r2SCAN+rVV10 gives Ge1 Pd2 S4 (space group No. 129) a magnetic moment per atom of 0.00 μB/atom.